Formula  Symmetry  Case  Method  Remark  Migration barrier for diffusion within the (100) plane (without zero-point energy) [eV]  Migration barrier for diffusion within the (100) plane (with zero-point energy from r2SCAN) [eV]
orthorhombic IrSi  Pnma  diffusion of interstitial C  PBEsol on rescaled r²SCAN geometries  not checked against measurements  1.47  1.45